Relaxed structures from a DFT study of interstitial O near the interface of SiO2 on Si0.5Ge0.5(001) strained to Si

They can include metastable forms and reference structures, such as a clean host or a free molecule. Learned potentials proposed many of the starting structures, and made any amorphous part.

A periodic cell (Ge44H6O70Si89, charge +1, net moment 1 μB), relaxed in r2SCAN:
209
Lattice="10.8886 0 0 0 10.8886 0 0.5626 0.159 30.5215" pbc="T T T"
O 2.763 8.228 0.018
O 8.35 2.59 0.232
Si 3.763 9.503 0.323
Si 1.667 7.114 0.535
Si 4.403 4.157 0.589
Si 1.318 1.259 0.702
Si 7.211 1.494 0.727
Si 9.164 9.081 0.726
Si 9.45 3.686 0.803
Si 7.65 7.227 0.767
O 5.21 9.036 0.822
Si 2.792 5.405 1.823
Ge 5.713 2.805 2.035
Si 8.399 5.4 2.012
Ge 0.152 8.231 1.975
Si 2.795 10.879 1.967
Ge 5.891 8.015 2.132
Si 8.256 10.784 2.093
Ge 0.105 2.604 2.177
Ge 4.228 1.366 3.323
Ge 4.186 6.73 3.301
Si 1.543 4.075 3.364
Ge 9.757 6.764 3.434
Si 1.511 9.55 3.414
Ge 9.606 1.232 3.534
Si 7.03 4.133 3.466
Si 6.982 9.533 3.582
Si 2.893 8.175 4.745
Si 2.904 2.748 4.77
Ge 5.569 5.421 4.832
Si 8.327 2.738 4.86
Ge 0.211 5.375 4.862
Si 8.385 8.157 4.861
Ge 0.156 10.796 4.919
Ge 5.545 10.892 4.868
Ge 1.558 1.374 6.208
Si 9.681 4.05 6.248
Si 4.212 4.063 6.228
Ge 1.599 6.803 6.216
Ge 6.989 6.802 6.231
Si 4.178 9.503 6.216
Ge 6.975 1.376 6.255
Si 9.671 9.473 6.305
Si 8.32 5.388 7.63
Ge 5.594 8.203 7.643
Si 2.855 10.846 7.629
Ge 0.175 2.73 7.671
Ge 5.599 2.761 7.67
Si 2.898 5.408 7.653
Ge 0.196 8.151 7.675
Si 8.311 10.851 7.659
Ge 4.192 1.35 9.018
Ge 9.667 6.755 9.035
Ge 9.652 1.341 9.072
Si 1.564 4.072 9.053
Si 7.001 4.083 9.066
Ge 4.225 6.8 9.067
Si 1.544 9.522 9.063
Si 6.965 9.537 9.058
Si 8.316 8.159 10.41
Si 2.901 2.738 10.462
Si 8.321 2.745 10.491
Ge 5.625 5.413 10.489
Ge 11.052 5.375 10.468
Si 2.88 8.2 10.477
Ge 11.044 10.836 10.493
Ge 5.567 10.885 10.46
Si 9.611 9.475 11.824
Ge 1.576 1.353 11.866
Ge 6.924 1.398 11.885
Si 4.237 4.068 11.874
Si 9.679 4.062 11.894
Ge 1.554 6.774 11.858
Ge 7.024 6.81 11.884
Si 4.19 9.568 11.872
Ge 10.97 8.112 13.227
Ge 5.603 8.241 13.226
Si 8.232 10.799 13.187
Ge 11.083 2.722 13.286
Si 2.926 5.408 13.273
Si 8.359 5.412 13.308
Si 2.881 10.886 13.343
Ge 5.575 2.793 13.391
Ge 9.611 1.245 14.512
Ge 4.279 6.847 14.641
Si 1.471 9.441 14.566
Si 1.605 4.073 14.668
Si 6.93 9.54 14.69
Ge 4.185 1.396 14.838
Si 7.032 4.149 14.759
Ge 9.654 6.779 14.78
Si 10.946 10.722 15.874
Si 8.388 2.657 15.981
Si 2.812 8.166 15.983
Ge 11.143 5.385 16.11
Ge 5.831 5.714 16.141
Si 8.277 8.236 16.104
Si 3.036 2.995 16.24
Ge 5.631 10.889 16.195
O 1.089 0.905 16.558
Si 10.09 3.611 17.262
Si 7.33 1.168 17.441
Si 4.248 4.601 17.378
Si 1.843 6.581 17.416
Si 3.984 9.607 17.366
Si 9.455 9.754 17.39
Si 0.814 2 17.726
O 2.31 2.649 17.723
Ge 6.954 7.188 17.798
O 3.083 5.635 17.921
O 8.425 10.928 17.925
H 3.062 10.564 18.041
H 9.656 4.005 18.613
O 6.83 2.014 18.739
O 5.036 3.972 18.651
O 1.125 7.207 18.732
O 10.017 8.96 18.708
Si 5.339 8.564 18.905
O 11.22 1.181 19.032
Si 6.345 3.408 19.409
O 7.567 4.484 19.435
O 9.611 6.416 19.481
Si 10.654 7.67 19.469
Si 8.03 6.035 19.678
O 5.939 9.862 19.732
O 4.743 7.54 20.044
Si 10.936 1.244 20.625
O 5.876 3.11 20.905
O 9.345 1.196 20.982
O 11.061 8.144 20.956
O 0.693 2.624 21.128
Si 5.643 10.426 21.233
O 4.647 0.804 21.286
O 7.749 6.352 21.255
O 0.715 10.79 21.255
O 3.275 3.005 21.497
Si 4.721 2.358 21.745
Si 4.553 7.686 21.655
O 7.045 10.919 21.837
O 1.593 4.99 21.887
Si 10.94 9.456 21.899
Si 1.792 3.371 22.042
O 3.026 7.3 22.01
Si 8.602 0.275 22.106
O 4.941 9.213 22.056
O 9.355 9.73 22.127
O 5.508 6.677 22.466
Si 7.008 6.129 22.689
Si 2.314 6.096 22.825
O 6.99 4.569 23.138
O 5.205 2.539 23.281
O 0.778 9.186 23.305
O 8.747 0.991 23.539
O 1.522 2.834 23.538
O 3.46 5.276 23.623
O 1.303 6.7 23.925
O 7.676 6.994 23.884
Si 6.205 3.518 24.103
H 1.973 3.24 24.286
Si 0.639 8.07 24.462
O 9.988 7.775 24.763
O 7.216 2.587 24.949
Si 8.09 1.227 24.988
O 5.337 4.383 25.162
Si 3.912 5.131 25.157
Si 8.554 7.248 25.219
O 7.181 10.822 25.395
O 2.74 4.2 25.799
O 1.336 8.602 25.8
O 4.025 6.575 25.858
O 9.314 1.438 26.023
O 8.702 5.839 26.023
O 5.403 8.859 26.125
O 7.923 8.39 26.193
H 2.78 10.63 26.29
Si 6.839 9.583 26.389
O 0.746 2.688 26.661
Si 4.531 7.715 26.89
Si 2.128 9.471 26.906
Si 10.139 2.247 27.14
Si 2.019 3.576 27.1
O 9.339 3.624 27.482
Si 8.936 5.2 27.49
O 3.247 8.459 27.537
O 3.108 2.647 27.854
O 5.161 4.336 27.884
O 6.805 10.21 27.895
O 5.434 6.971 28.027
O 1.089 9.997 28.036
O 5.518 1.67 28.076
O 1.599 4.805 28.054
O 10.138 6.037 28.221
O 7.562 5.362 28.322
O 10.325 1.21 28.384
Si 4.581 2.929 28.449
Si 5.987 5.555 28.581
Si 6.029 0.347 28.878
Si 0.547 5.517 29.042
Si 11.024 10.796 29.059
O 4.69 10.535 29.503
O 9.935 9.756 29.689
O 1.345 6.71 29.793
H 7.712 7.216 29.912
O 7.078 0.887 29.994
O 4.497 3.14 30.062
O 10.903 4.407 30.086
O 5.734 5.449 30.193
H 2.485 2.344 30.269
O 0.969 0.366 30.365

A periodic cell (Ge44H6O70Si89, charge -1, net moment 1 μB), relaxed in r2SCAN:
209
Lattice="10.8886 0 0 0 10.8886 0 0.5626 0.159 30.5215" pbc="T T T"
O 2.937 8.089 0.045
Si 2.155 6.636 0.132
O 8.368 2.67 0.278
Si 4.074 4.509 0.288
Si 3.941 9.271 0.601
Si 1.354 1.217 0.717
Si 7.23 1.58 0.781
Si 9.431 3.805 0.83
Si 7.524 7.335 0.77
Si 9.18 9.077 0.77
Ge 5.572 2.896 1.939
Ge 0.209 8.099 1.912
Ge 5.638 8.223 1.946
Si 8.297 5.484 2.029
Si 2.808 10.813 2.013
Ge 0.128 2.655 2.143
Si 2.809 5.448 2.111
Si 8.283 10.83 2.119
Ge 4.23 1.385 3.319
Si 6.964 4.112 3.434
Ge 4.249 6.822 3.409
Ge 9.709 6.802 3.433
Si 1.465 9.49 3.411
Ge 9.633 1.287 3.539
Si 1.508 4.055 3.475
Si 6.894 9.55 3.491
Si 2.893 2.716 4.808
Si 8.311 2.77 4.841
Si 2.874 8.209 4.795
Si 8.297 8.176 4.815
Ge 0.135 5.399 4.886
Ge 5.585 5.415 4.862
Ge 0.144 10.799 4.907
Ge 5.523 10.897 4.863
Ge 1.539 1.356 6.24
Ge 6.967 1.386 6.237
Si 4.19 4.071 6.241
Ge 1.568 6.807 6.228
Si 9.64 4.059 6.279
Ge 6.978 6.814 6.257
Si 4.161 9.531 6.253
Si 9.611 9.487 6.269
Ge 0.15 8.171 7.646
Si 8.288 10.863 7.647
Ge 0.155 2.735 7.671
Ge 5.592 2.767 7.657
Si 2.868 5.41 7.653
Si 8.299 5.404 7.652
Ge 5.572 8.208 7.652
Si 2.838 10.857 7.659
Ge 4.185 1.366 9.03
Ge 9.655 6.77 9.045
Ge 9.631 1.345 9.074
Si 1.543 4.073 9.064
Si 6.979 4.088 9.076
Ge 4.2 6.802 9.072
Si 1.509 9.521 9.064
Si 6.95 9.545 9.062
Si 8.302 8.171 10.406
Si 2.889 2.748 10.46
Si 8.306 2.751 10.483
Ge 5.599 5.415 10.486
Ge 11.037 5.382 10.464
Si 2.853 8.203 10.466
Ge 11.022 10.841 10.488
Ge 5.553 10.891 10.456
Si 9.595 9.481 11.829
Ge 1.563 1.356 11.863
Ge 6.915 1.4 11.884
Si 4.221 4.072 11.883
Si 9.665 4.066 11.892
Ge 1.541 6.775 11.859
Ge 7.009 6.813 11.876
Si 4.172 9.571 11.864
Ge 10.959 8.114 13.217
Ge 5.59 8.246 13.207
Si 8.22 10.806 13.185
Ge 11.072 2.728 13.273
Si 2.911 5.413 13.269
Si 8.344 5.415 13.295
Si 2.867 10.887 13.33
Ge 5.565 2.794 13.382
Ge 9.606 1.249 14.511
Ge 4.273 6.852 14.631
Si 1.459 9.441 14.56
Si 1.593 4.076 14.665
Si 6.917 9.54 14.681
Ge 4.176 1.395 14.83
Si 7.023 4.147 14.751
Ge 9.645 6.779 14.769
Si 10.94 10.722 15.865
Si 8.379 2.659 15.976
Si 2.805 8.168 15.971
Ge 11.132 5.388 16.104
Ge 5.822 5.713 16.125
Si 8.274 8.241 16.086
Si 3.031 2.996 16.223
Ge 5.62 10.887 16.187
O 1.095 0.888 16.565
Si 10.088 3.605 17.254
Si 7.322 1.163 17.429
Si 4.242 4.602 17.361
Si 1.839 6.58 17.4
Si 3.979 9.6 17.364
Si 9.449 9.755 17.377
Si 0.817 2 17.711
O 2.311 2.651 17.717
Ge 6.953 7.185 17.774
O 3.076 5.633 17.918
O 8.419 10.928 17.925
H 3.066 10.547 18.064
O 5.025 3.968 18.643
H 9.675 3.984 18.617
O 6.819 2.003 18.737
O 1.13 7.213 18.723
O 10.011 8.965 18.706
Si 5.345 8.551 18.887
O 11.233 1.192 19.032
Si 6.341 3.407 19.386
O 7.567 4.479 19.402
O 9.616 6.416 19.468
Si 10.657 7.672 19.453
Si 8.031 6.031 19.643
O 5.948 9.848 19.721
O 4.765 7.527 20.041
Si 10.96 1.237 20.62
O 5.886 3.125 20.894
O 11.07 8.14 20.946
O 9.372 1.181 20.989
O 0.715 2.611 21.143
O 7.756 6.327 21.227
Si 5.669 10.409 21.221
O 0.747 10.782 21.24
O 4.689 0.8 21.286
O 3.297 2.982 21.516
Si 4.579 7.673 21.649
Si 4.755 2.353 21.746
O 7.081 10.877 21.821
O 1.617 4.978 21.892
Si 10.983 9.447 21.896
O 3.053 7.285 22.006
Si 8.63 0.259 22.112
Si 1.815 3.358 22.055
O 4.959 9.203 22.05
O 9.405 9.728 22.158
O 5.537 6.669 22.466
Si 7.039 6.12 22.674
Si 2.344 6.083 22.828
O 7.027 4.564 23.148
O 5.255 2.528 23.276
O 0.86 9.18 23.283
O 8.743 0.992 23.536
O 1.54 2.83 23.552
O 3.491 5.261 23.615
O 7.737 7.009 23.83
O 1.337 6.695 23.927
Si 6.242 3.51 24.114
H 1.979 3.235 24.309
Si 0.7 8.083 24.461
O 10.036 7.831 24.728
Si 8.113 1.205 25.003
O 7.24 2.571 24.968
O 5.362 4.375 25.154
Si 3.936 5.123 25.157
Si 8.617 7.244 25.172
O 7.211 10.795 25.406
O 2.757 4.202 25.788
O 4.06 6.575 25.833
O 1.406 8.605 25.795
O 8.81 5.805 25.901
O 9.358 1.403 26.008
O 7.965 8.353 26.165
O 5.448 8.841 26.194
Si 6.897 9.553 26.419
H 2.863 10.583 26.387
O 0.834 2.594 26.615
Si 4.589 7.656 26.925
Si 2.18 9.421 26.965
Si 10.219 2.204 27.115
Si 2.063 3.535 27.094
O 9.459 3.614 27.399
Si 9.05 5.19 27.386
O 3.291 8.384 27.576
O 3.189 2.63 27.802
O 5.375 4.165 27.877
O 6.938 10.182 27.916
O 1.56 4.723 28.038
O 5.522 6.854 27.979
O 10.224 6.074 28.083
O 1.116 9.941 28.068
O 7.688 5.367 28.198
O 5.427 1.466 28.252
O 10.378 1.171 28.36
Si 4.631 2.856 28.501
Si 6.127 5.453 28.557
Si 6.192 0.245 29.004
Si 0.568 5.55 29.003
Si 11.039 10.754 29.087
O 1.337 6.774 29.727
O 9.933 9.739 29.707
O 5.13 10.222 29.824
O 3.595 5.634 29.86
H 7.794 7.271 29.857
O 7.285 0.917 29.976
O 4.461 3.184 30.073
O 10.838 4.518 30.075
H 2.537 2.247 30.244
O 6.039 5.315 30.175
O 0.967 0.348 30.387

A periodic cell (Ge44H6O70Si89, charge -2), relaxed in r2SCAN:
209
Lattice="10.8886 0 0 0 10.8886 0 0.5626 0.159 30.5215" pbc="T T T"
O 2.825 8.176 0.159
O 8.372 2.633 0.275
Si 4.314 4.324 0.256
Si 1.69 7.05 0.583
Si 3.921 9.309 0.635
Si 1.364 1.282 0.734
Si 7.499 7.334 0.724
Si 7.186 1.59 0.773
Si 9.425 3.769 0.825
Si 9.125 9.118 0.759
Si 2.82 5.362 1.832
Ge 5.617 8.199 1.931
Ge 5.577 2.898 1.966
Si 8.284 5.482 1.976
Ge 0.133 8.224 1.957
Si 2.826 10.881 2.03
Si 8.223 10.838 2.097
Ge 0.089 2.636 2.184
Ge 4.191 6.731 3.289
Ge 4.265 1.393 3.355
Si 1.553 4.076 3.383
Si 6.986 4.107 3.426
Ge 9.705 6.765 3.406
Si 1.487 9.541 3.422
Ge 9.595 1.253 3.544
Si 6.875 9.526 3.476
Si 2.882 8.162 4.729
Si 2.895 2.739 4.776
Si 8.312 2.768 4.837
Ge 0.171 5.376 4.837
Ge 5.561 5.407 4.807
Si 8.307 8.166 4.781
Ge 0.134 10.8 4.914
Ge 5.527 10.868 4.87
Ge 1.543 1.372 6.213
Ge 6.964 1.38 6.228
Si 4.19 4.074 6.222
Ge 1.566 6.803 6.198
Ge 6.965 6.803 6.209
Si 4.153 9.491 6.219
Si 9.66 4.055 6.25
Si 9.605 9.472 6.259
Ge 5.584 2.761 7.641
Si 2.866 5.411 7.632
Si 8.296 5.396 7.611
Ge 0.149 8.159 7.628
Ge 5.576 8.195 7.629
Si 2.832 10.841 7.619
Si 8.285 10.857 7.633
Ge 0.16 2.735 7.659
Ge 4.178 1.35 9.004
Si 1.547 4.071 9.048
Ge 9.646 6.758 9.021
Si 1.507 9.516 9.041
Si 6.947 9.538 9.045
Ge 9.633 1.339 9.057
Si 6.981 4.081 9.051
Ge 4.202 6.795 9.056
Si 2.889 2.737 10.441
Ge 11.031 5.375 10.447
Si 2.854 8.199 10.446
Si 8.301 8.163 10.388
Ge 5.548 10.883 10.44
Si 8.304 2.745 10.466
Ge 5.602 5.405 10.468
Ge 11.022 10.834 10.472
Ge 1.561 1.35 11.848
Ge 1.537 6.773 11.842
Si 9.594 9.475 11.815
Ge 6.911 1.395 11.87
Si 4.221 4.064 11.866
Si 9.661 4.061 11.879
Ge 7.006 6.808 11.861
Si 4.167 9.566 11.852
Ge 10.959 8.114 13.209
Ge 5.587 8.241 13.195
Si 8.219 10.8 13.173
Ge 11.071 2.723 13.26
Si 2.909 5.407 13.252
Si 8.34 5.411 13.284
Si 2.864 10.883 13.321
Ge 5.561 2.788 13.373
Ge 9.607 1.243 14.501
Ge 4.27 6.846 14.622
Si 1.458 9.44 14.558
Si 1.592 4.072 14.652
Si 7.019 4.144 14.741
Si 6.913 9.535 14.672
Ge 4.171 1.39 14.825
Ge 9.64 6.777 14.759
Si 10.935 10.717 15.864
Si 8.375 2.654 15.963
Si 2.806 8.164 15.968
Ge 11.13 5.385 16.091
Ge 5.819 5.709 16.124
Si 8.262 8.231 16.083
Si 3.023 2.992 16.218
Ge 5.617 10.883 16.181
O 1.077 0.877 16.59
Si 10.079 3.607 17.242
Si 7.319 1.162 17.421
Si 4.238 4.596 17.359
Si 1.834 6.576 17.393
Si 3.982 9.594 17.366
Si 9.439 9.746 17.368
Si 0.803 2.005 17.722
O 2.299 2.654 17.711
Ge 6.947 7.182 17.784
O 3.071 5.628 17.912
O 8.415 10.925 17.918
H 3.064 10.546 18.053
O 5.022 3.966 18.641
H 9.654 3.995 18.598
O 6.821 2.008 18.726
O 1.122 7.207 18.714
O 10.005 8.958 18.694
Si 5.344 8.554 18.905
O 11.217 1.227 19.058
Si 6.336 3.403 19.391
O 7.558 4.479 19.415
O 9.611 6.413 19.467
Si 10.651 7.67 19.451
Si 8.027 6.03 19.662
O 5.946 9.851 19.738
O 4.764 7.529 20.055
Si 10.953 1.25 20.651
O 5.878 3.105 20.892
O 11.069 8.144 20.937
O 9.367 1.195 21.027
O 0.715 2.613 21.19
O 7.766 6.33 21.244
Si 5.671 10.408 21.244
O 0.739 10.781 21.238
O 4.682 0.792 21.308
O 3.295 2.98 21.517
Si 4.585 7.665 21.669
Si 4.749 2.35 21.764
O 7.08 10.889 21.84
O 1.623 4.978 21.917
Si 10.976 9.446 21.899
O 3.059 7.279 22.022
Si 8.629 0.261 22.149
Si 1.825 3.362 22.092
O 4.969 9.195 22.066
O 9.396 9.723 22.146
O 5.547 6.658 22.471
Si 7.049 6.105 22.697
Si 2.347 6.085 22.86
O 7.031 4.539 23.124
O 5.244 2.536 23.288
O 0.853 9.179 23.28
O 8.758 0.961 23.581
O 1.577 2.83 23.589
O 3.484 5.265 23.65
O 1.328 6.704 23.936
O 7.739 6.964 23.869
Si 6.241 3.517 24.126
H 2 3.241 24.354
Si 0.682 8.089 24.47
O 10.017 7.834 24.707
Si 8.124 1.218 25.05
O 7.239 2.571 24.96
O 5.381 4.415 25.143
Si 3.948 5.145 25.198
Si 8.622 7.225 25.216
O 7.228 10.814 25.467
O 2.791 4.198 25.83
O 4.048 6.606 25.849
O 1.381 8.622 25.798
O 9.368 1.472 26.037
O 8.864 5.825 25.98
O 7.97 8.362 26.165
O 5.439 8.871 26.194
H 2.831 10.615 26.341
Si 6.896 9.546 26.45
O 0.809 2.683 26.681
Si 2.173 9.454 26.95
Si 4.594 7.679 26.96
Si 10.19 2.286 27.174
Si 2.073 3.588 27.159
O 9.388 3.653 27.5
Si 8.919 5.233 27.516
O 3.282 8.436 27.57
O 5.525 4.005 27.845
O 3.162 2.673 27.901
O 1.553 4.826 28.029
O 5.542 6.906 27.982
O 1.101 9.983 28.044
O 6.964 10.123 27.965
O 5.358 1.332 28.137
O 7.522 5.468 28.19
O 10.13 6.07 28.26
O 10.368 1.221 28.394
Si 4.686 2.784 28.488
Si 5.886 5.423 28.721
Si 6.159 0.213 28.988
Si 0.551 5.549 29.06
Si 11.062 10.809 29.084
O 4.268 5.391 29.498
O 9.963 9.796 29.722
O 1.351 6.741 29.807
H 7.781 7.283 29.81
O 5.109 10.188 29.83
O 7.211 0.944 29.968
O 4.663 2.935 30.106
O 10.927 4.439 30.118
O 1.055 0.394 30.346
H 2.551 2.398 30.342
O 6.394 5.065 30.328

A periodic cell (Ge44H6O70Si89), relaxed in r2SCAN:
209
Lattice="10.8886 0 0 0 10.8886 0 0.5626 0.159 30.5215" pbc="T T T"
O 8.439 2.786 0.246
Si 3.818 4.87 0.164
Si 3.968 9.403 0.61
Si 1.395 1.18 0.7
Si 7.316 1.662 0.739
Si 9.458 3.951 0.842
Si 7.553 7.324 0.804
Si 9.284 8.997 0.798
Ge 5.526 2.923 1.868
Ge 5.628 8.227 1.916
Ge 0.2 2.728 2.044
Ge 0.341 7.887 1.96
Si 8.268 5.494 2.118
Si 2.627 5.653 2.074
Si 2.8 10.819 2.078
Si 8.356 10.843 2.078
Ge 4.263 1.398 3.323
Si 1.562 4.078 3.444
Si 6.919 4.079 3.43
Ge 4.238 6.824 3.377
Si 1.486 9.427 3.425
Si 6.915 9.582 3.444
Ge 9.696 1.337 3.469
Ge 9.707 6.786 3.501
Si 2.916 2.721 4.802
Si 8.327 2.763 4.814
Ge 5.566 5.409 4.848
Si 2.91 8.2 4.825
Si 8.29 8.204 4.814
Ge 0.161 5.365 4.9
Ge 0.149 10.8 4.861
Ge 5.548 10.896 4.857
Ge 1.556 1.338 6.215
Ge 6.993 1.382 6.228
Si 4.192 4.074 6.25
Ge 1.583 6.795 6.236
Ge 6.975 6.812 6.238
Si 9.649 4.038 6.277
Si 4.193 9.531 6.264
Si 9.616 9.508 6.258
Ge 5.61 2.765 7.648
Si 8.307 5.401 7.636
Ge 0.157 8.177 7.631
Ge 0.163 2.707 7.662
Si 2.872 5.404 7.671
Ge 5.586 8.196 7.661
Si 2.853 10.854 7.655
Si 8.298 10.864 7.656
Ge 4.197 1.367 9.025
Ge 9.659 6.772 9.033
Ge 9.641 1.337 9.084
Si 1.542 4.057 9.063
Si 6.989 4.089 9.072
Ge 4.206 6.797 9.083
Si 1.517 9.519 9.06
Si 6.959 9.539 9.066
Si 8.307 8.163 10.41
Si 2.894 2.74 10.462
Si 8.312 2.749 10.485
Ge 5.606 5.407 10.491
Ge 11.034 5.375 10.456
Si 2.854 8.198 10.47
Ge 11.03 10.83 10.495
Ge 5.557 10.886 10.456
Si 9.6 9.47 11.836
Ge 1.567 1.349 11.869
Ge 6.92 1.394 11.884
Si 4.224 4.065 11.887
Si 9.666 4.064 11.896
Ge 1.54 6.765 11.857
Ge 7.011 6.807 11.883
Si 4.173 9.568 11.868
Ge 10.958 8.098 13.224
Ge 5.589 8.241 13.213
Si 8.223 10.8 13.189
Ge 11.072 2.723 13.278
Si 2.908 5.404 13.272
Si 8.344 5.408 13.305
Si 2.867 10.879 13.339
Ge 5.568 2.784 13.386
Ge 9.605 1.244 14.52
Ge 4.262 6.849 14.635
Si 1.454 9.43 14.564
Si 1.59 4.07 14.675
Si 6.918 9.535 14.686
Ge 4.177 1.389 14.836
Si 7.024 4.137 14.759
Ge 9.644 6.766 14.785
Si 10.935 10.71 15.871
Si 8.377 2.651 15.993
Si 2.789 8.156 15.983
Ge 11.127 5.371 16.127
Ge 5.81 5.702 16.123
Si 8.272 8.234 16.097
Si 3.026 2.986 16.23
Ge 5.619 10.879 16.193
O 1.096 0.869 16.574
Si 10.092 3.58 17.28
Si 7.317 1.152 17.441
Si 4.229 4.598 17.366
Si 1.826 6.574 17.427
Si 3.967 9.596 17.361
Si 9.446 9.746 17.394
Si 0.826 1.971 17.73
O 2.315 2.631 17.728
Ge 6.936 7.177 17.772
O 3.07 5.628 17.938
O 8.417 10.92 17.943
H 3.063 10.543 18.073
O 5.019 3.962 18.645
H 9.684 3.965 18.645
O 10.009 8.964 18.732
O 6.809 1.99 18.754
O 1.119 7.199 18.763
Si 5.325 8.54 18.883
O 0.383 1.141 19.055
Si 6.336 3.403 19.383
O 7.566 4.469 19.399
O 9.595 6.419 19.506
Si 10.643 7.669 19.482
Si 8.007 6.028 19.635
O 5.931 9.839 19.718
O 4.735 7.534 20.055
Si 10.952 1.211 20.631
O 5.878 3.146 20.901
O 9.353 1.163 20.961
O 11.039 8.135 20.991
O 4.651 0.825 21.244
O 0.693 2.594 21.152
O 7.687 6.321 21.218
Si 5.628 10.43 21.196
O 0.711 10.771 21.322
O 3.278 3.009 21.523
Si 4.735 2.368 21.727
Si 4.535 7.711 21.653
O 7.032 10.905 21.814
O 1.585 4.985 21.872
Si 10.917 9.436 21.943
Si 1.787 3.364 22.044
O 3.005 7.32 22.021
O 4.895 9.247 22.045
Si 8.584 0.271 22.085
O 9.336 9.727 22.175
O 5.496 6.739 22.511
Si 6.992 6.157 22.669
Si 2.296 6.097 22.802
O 6.939 4.62 23.201
O 5.233 2.516 23.266
O 0.716 9.156 23.383
O 8.701 1.033 23.5
O 1.511 2.859 23.553
O 3.452 5.295 23.608
O 7.755 7.055 23.791
O 1.268 6.663 23.917
Si 6.18 3.516 24.121
H 1.889 3.328 24.303
Si 0.637 8.017 24.517
Si 8.066 1.23 24.96
O 7.211 2.606 24.974
O 10.019 7.737 24.966
Si 3.867 5.128 25.144
O 5.242 4.306 25.185
Si 8.512 7.238 25.205
O 7.125 10.829 25.334
O 2.608 4.352 25.808
O 4.078 6.589 25.833
O 1.475 8.493 25.832
O 8.516 5.777 25.931
O 9.315 1.362 25.981
O 7.816 8.388 26.133
O 5.313 8.943 26.27
Si 6.816 9.641 26.396
H 3.077 10.34 26.512
O 0.793 2.596 26.617
Si 4.685 7.603 26.908
Si 2.159 9.327 27.011
Si 10.177 2.159 27.088
Si 2.006 3.56 27.092
O 9.395 3.561 27.365
Si 8.978 5.132 27.351
O 3.221 2.684 27.675
O 10.232 6.042 27.83
O 3.258 8.134 27.787
O 5.412 4.251 27.896
O 5.706 6.899 27.912
O 6.879 10.334 27.856
O 1.161 9.913 28.104
O 1.525 4.645 28.172
O 10.369 1.101 28.314
O 5.401 1.638 28.442
O 7.766 5.302 28.385
Si 4.561 3.01 28.526
Si 6.196 5.488 28.61
Si 11.4 5.68 28.885
Si 6.25 0.388 29.029
Si 11.022 10.728 29.112
O 1.293 7.088 29.22
Si 2.866 7.425 29.4
O 3.618 6.039 29.511
O 9.974 9.651 29.708
O 7.452 1.011 29.887
H 7.884 7.246 29.881
O 5.242 10.352 29.884
O 4.133 3.553 29.992
H 2.705 1.994 30.152
O 10.754 4.954 30.152
O 5.912 5.487 30.205
O 0.93 0.346 30.401
O 3.389 8.585 30.364
